{"compound": "Th2MnFeCo2Si4", "space_group": "P-4m2", "method": "r2SCAN", "crystal density [g/cm^3]": 8.14, "energy above the convex hull of competing phases [meV/atom]": 4, "cohesive energy of the solid [eV/atom]": 5.45, "D(EF) [per eV per atom]": 0.34}
{"compound": "Mn2Co4SiAs", "space_group": "P4/mmm", "method": "r2SCAN", "ΔEf [eV/atom]": -0.35}
{"compound": "Sr2WO4S", "space_group": "P-1", "method": "r2SCAN", "magnetic moment per atom [μ_B/atom]": 0.00}
{"compound": "InTaN", "space_group": "Pmm2", "method": "r2SCAN", "crystal density [g/cm^3]": 10.92, "cohesive energy of the solid [eV/atom]": 5.90, "D(EF) [per eV per atom]": 0.18}
{"compound": "Se4Br2", "space_group": "C2", "method": "diffusion Monte Carlo on cohesion (with LDA's fixed nodes, against r2SCAN+rVV10)", "DMC correction to the cohesive energy [eV/atom]": -0.23}
{"compound": "tetragonal triiron boride", "space_group": "I-4", "method": "r2SCAN", "crystal density [g/cm^3]": 7.50, "energy above the convex hull of competing phases [meV/atom]": 38, "cohesive energy of the solid [eV/atom]": 5.19, "D(EF) [per eV per atom]": 0.50, "measured": "density = 7.3 g/cm³ (tetragonal, theoretical density)"}
{"compound": "strontium tetraborate", "space_group": "Pnma", "method": "HSE06", "ΔEf [eV/atom]": -2.72, "measured": "SrB4O7 (orthorhombic, Pmn21): formation enthalpy = -3332.6 kJ/mol (298 K)"}
{"compound": "Fe2Co5Ga", "space_group": "P4/mmm", "method": "PBEsol", "largest site-resolved magnetic moment [Bohr magnetons]": 2.63, "magnetization [T]": 1.70, "abs((N_↑ − N_↓)/(N_↑ + N_↓)) at EF [%]": 61, "energy change from FM to the most stable non-FM ordering [meV per magnetic atom]": 135}